DFT results

* amorphous InGaZnO4 cooled from the melt at 270 K/ps, Zn atom (bonded to 4 O; 3.01 Å from the defect) at interstitial H (charge -1; as H on metal; nearest metals Zn at 1.7 Å, In at 1.8 Å, Ga at 3.0 Å, Zn at 3.0 Å and Ga at 3.5 Å): LAK on r2SCAN geometries (remark: such values missed their lab check; a learned potential made the glass; usually not the lowest form at this charge) quadrupole coupling C_Q of ⁶⁷Zn -28.6 MHz